Simulation summary

* HfZr2SiO8 [Pm]: PBEsol mean electron mass 0.70 electron masses